| crystal | case | method | remark | ΔEB(O 1s, initial state) with respect to the pristine-film O average [eV] | initial-state O 1s core-level binding energy shift relative to the same atom in the defect-free structure [eV] |
|---|---|---|---|---|---|
| underdense amorphous InGaZnO4 of density 5.53 g/cm³ | O atom (bonded to 1 In and 3 Zn; 2.49 Å from the defect) at interstitial H (charge -1; as H on metal; nearest metals Zn at 1.6 Å, Zn at 1.7 Å, In at 2.3 Å, Ga at 3.3 Å and Zn at 3.5 Å) | r²SCAN | not checked against measurements; a learned potential made the glass; usually not the lowest form at this charge; without the cell's charged background, about 0.2 eV higher per unit of positive charge; with the core hole its sign may differ | 0.11 | -0.30 |